## Ba1 F11 Li1 Zr2 (C2/m, No. 12)
DFT (r2SCAN) results
D_calc: 3.74 g/cc
energy above the lowest-energy combination of other phases: 75 meV atom⁻¹
cohesive energy: 5.59 eV atom⁻¹

## Bi1 Fe1 O6 Sr2 (P2₁/c, No. 14)
DFT (r2SCAN) results
D_calc: 6.73 g/cc
energy above the lowest-energy combination of other phases: 22 meV atom⁻¹
cohesive energy: 4.88 eV atom⁻¹